r2SCAN meta-GGA predicts that IrSi on Si(110), with segregated H has an areal energy density of the interface of 1.14 J/m². r2SCAN meta-GGA predicts that TiSi on Si(001), with segregated Al has an areal energy density of the interface of 1.48 J/m². r2SCAN meta-GGA gives TiGe$_2$ on O-terminated diamond(111) an areal energy density of the interface of -2.74 J/m². r2SCAN meta-GGA predicts that C$_{49}$-TiSi$_2$ on Cd$_2$SeTe(001) has an areal energy density of the interface of 0.38 J/m². r2SCAN meta-GGA predicts that WC on diamond(001) has an areal energy density of the interface of 4.80 J/m². r2SCAN meta-GGA predicts that InP$_3$ on diamond(001) has an areal energy density of the interface of 3.34 J/m². r2SCAN meta-GGA gives TiAl$_2$ on AlN(000$\bar{1}$) an areal energy density of the interface of 1.76 J/m². r2SCAN meta-GGA predicts that Ni$_2$Si on AlGaAs$_2$(110) has an areal energy density of the interface of 1.52 J/m².